{"formula": "IrAl", "sg": "Pm-3m, No. 221", "case": "free-standing 1.95 nm thick (100) film, 13 atomic layers thick, Al-terminated top and bottom, current in the [011] direction at 300 K", "xc": "PBEsol on rescaled r2SCAN geometries", "remark": "not checked against measurements; the relaxation wasn't fully converged", "ballistic-limit G/W [G₀/nm]": 10.4, "ballistic electrical conductance divided by cross-section area [×10¹⁵ S/m²]": 0.414, "specific ballistic conductance (G/A) divided by its bulk value": 1.29, "conductivity relative to bulk at the same constant relaxation time": 0.999, "G↑/(G↑ + G↓) in the ballistic limit (↑ = majority spin) [%]": 58}